{"formula": "monoclinic (P21/c) Hf0.5Zr0.5O2 with Sr on 6.25% of the cation sites and compensating vacancies on 3.12% of the O sites", "case": "clamped to the polar phase's (001) plane at 0% biaxial strain, in its own lowest orientation, one quasi-random Hf15Zr15Sr2O62 cell", "xc": "r2SCAN+rVV10", "Z*(Sr), mean [e]": 2.68, "Z*(Hf), mean [e]": 5.13, "Z*(Zr), mean [e]": 5.19, "Z*(O), mean [e]": -2.58}
{"formula": "Ge(111), with one Cl on each top Ge atom", "case": "etch step (*Ge)3GeCl + HCl(g) → (*Ge)2GeCl2 + *GeH (HCl breaking the Ge-Ge back bond), 1.25 nm² cell", "xc": "transition-state theory on RPBE//r2SCAN+rVV10", "remark": "r2SCAN+rVV10 missed its lab check on barriers", "base-10 logarithm of the forward rate per unoccupied site in s⁻¹, from the gas at 1 Torr, 25 °C": -50.7, "base-10 logarithm of the forward rate per unoccupied site in s⁻¹, from the gas at 1 Torr, 250 °C": -27.9, "base-10 logarithm of the forward rate per unoccupied site in s⁻¹, from the gas at 1 Torr, 600 °C": -15.6}
{"formula": "diamond cubic Si", "sg": "Fd-3m", "case": "interstitial Cd, net spin 1 μB at charge +1 and 0 μB at charge 0, in a metastable form at charge 0", "xc": "HISS", "remark": "one charge is never the lowest (negative U); this method missed its lab check", "ε(+1/0) − E_v [eV]": 1.18, "E_c − ε(+1/0) [eV]": 0.24}
{"formula": "amorphous SiO2 with 4.1 OH per nm²", "case": "band of the Si-O stretch of OH bonded to Si (mixed with the motion of the slab's own bonds; the lower in wavenumber of 2 such; one mode per cell) at the reacting site before the step O-H* + SiCl4 → O-SiCl3* + HCl, 1.5 nm² cell", "xc": "rev-vdW-DF2", "remark": "not checked against measurements; one small patch, and a learned potential made the glass; less sure, as it couples to atoms that were held", "IR band intensity per simulation cell (electric field along the surface normal) [km/mol]": 1.5}
{"formula": "trigonal Al₃Ni₂", "sg": "P3̄m1", "case": "Cᵢ, C incorporated from CH₄ with loss of H₂, at its preferred site coordinated to 1 Ni and 4 Al", "xc": "r2SCAN+rVV10 on rescaled r2SCAN geometries", "remark": "not checked against measurements", "solution energy without ZPE correction [eV]": 4.14, "solution energy E_sol with r²SCAN ZPE [eV]": 3.58}
{"formula": "HfO₂ (polar orthorhombic, No. 29) doped with Al on 12.5% of cation sites and F on 6.25% of anion sites", "case": "zero stress, one Hf₂₈Al₄O₆₀F₄ special quasirandom structure (SQS)", "xc": "r²SCAN", "remark": "a more distorted form of the stress-free polar phase is lower", "orientationally averaged static dielectric constant, clamped cell": 22.5, "static dielectric constant along the long a axis at fixed strain": 18.2, "static dielectric constant along b at fixed strain": 22.4, "static dielectric constant along the polar c axis at fixed strain": 27.0}
{"formula": "surface-bound NO on IrSi (011) in the b < a < c axis setting, Si-terminated", "xc": "rev-vdW-DF2", "shortest N-Ir distance (adsorbate N, surface Ir) [angstrom]": 2.00, "shortest O-Si distance (adsorbate O, surface Si) [angstrom]": 1.80, "N–O bond length in the adsorbate [angstrom]": 1.37}
{"formula": "wurtzite Al₀.₇₅Sc₀.₂₅N doped with 4.17% La on the cation sites", "case": "fully relaxed, single Al₃₄Sc₁₂La₂N₄₈ SQS, single domain", "xc": "GGA-PBEsol", "remark": "not checked against measurements", "C11 [GPa]": 285, "C12 [GPa]": 140, "C13 [GPa]": 122, "C33 [GPa]": 228, "C44 [GPa]": 86}
{"formula": "interstitial O in amorphous In-Ga-Zn oxide (In:Ga:Zn = 1:1:4)", "case": "mean over sites, Fermi level at the conduction band minimum, against ½O2", "xc": "HSE", "remark": "a learned potential made the glass; not checked against measurements, and a related check on crystals missed", "ΔE_f (charge 0) [eV]": 0.94, "ΔE_f (charge -2) [eV]": -1.14}
{"formula": "SiH3SiHSiH3 adsorbed on Si-terminated Mo3Si(110)", "xc": "rev-vdW-DF2", "remark": "an adsorbate has partly split", "adsorbate net charge from Bader charge analysis [e]": -0.39, "work function shift on adsorption at 1 adsorbate per 1.35 nm² [eV]": -0.25, "highest adsorbate normal-mode frequency (harmonic approximation) [cm-1]": 2171}
{"formula": "m-ZrO₂(1̄11) hydroxylated with 4.5 bridging OH nm⁻²", "case": "reaction aniline → NHPh* + H* (by N-H scission), simulation cell cross-section 1.33 nm²", "xc": "r2SCAN+rVV10", "remark": "not checked against measurements", "reaction energy from the separated reactants to the adsorbed products [eV]": -0.79}
{"formula": "the reaction CH3O* → CH3* + O* on Si-terminated hexagonal MoSi2(10-11)", "xc": "harmonic transition-state theory on RPBE//rev-vdW-DF2", "log10(k_f/s⁻¹) at 200 °C": -3.9, "log10(k_f/s⁻¹) at 300 °C": -0.9, "log10(k_f/s⁻¹) at 400 °C": 1.3, "common logarithm of the rate constant of the back reaction in s⁻¹ per site, at 300 °C and unit coverages": -10.2}
{"formula": "reaction Mo(PhEt)2* + O* → Mo(cyclo[C(CHCH3)CHCHCHCHCH])(PhEt)* + OH* on Mo(110)", "case": "PhEt: ethylbenzene", "xc": "RPBE//rev-vdW-DF2", "E_a relative to separately adsorbed reactants [eV]": 1.42}
{"formula": "TaC", "sg": "Fm-3m", "case": "Si migration by the interstitial mechanism", "xc": "optB86b-vdW on r2SCAN geometries", "remark": "not checked against measurements", "migration barrier in all three dimensions [eV]": 2.91, "solution energy at the highest saddle point, relative to bulk Si [eV]": 10.26}
{"formula": "clean (0001) facet of Ru", "case": "reaction [C6H5N]H* + Hf(NEtMe)4 → [C6H5N]Hf(NEtMe)3* + HNEtMe (Hf(NEtMe)4 = tetrakis(ethylmethylamido)hafnium) at a full inhibitor layer of aniline (bound by aniline → C6H6N* + ½ H2; 1.9 per nm²), simulation cell cross-section 1.57 nm²", "xc": "r2SCAN+rVV10", "shorter of the two reacting H-N distances at the TS [angstrom]": 1.31, "longer forming-or-breaking H-N distance at the TS [angstrom]": 1.33, "shorter of the two reacting Hf-N distances at the TS [angstrom]": 2.29, "longer forming-or-breaking Hf-N distance at the TS [angstrom]": 2.39}
{"formula": "asymmetric 61.9° grain boundary (1 -5 5)/(-7 -1 1) (Σ17) in bcc Nb", "xc": "r²SCAN", "remark": "not checked against measurements; may depend on the cell's size", "grain boundary energy per unit area [J/m^2]": 1.05}